We ran r2SCAN+U+rVV10 on a Cu5O5N(0 2 -1) slab (P-1) (remark: perhaps lowered by a distortion) and found that its surface energy is 1.5 J/m2.
When Lu15AgBi16O48 (P1) is calculated with r2SCANh, the calculated band gap is 1.8 eV.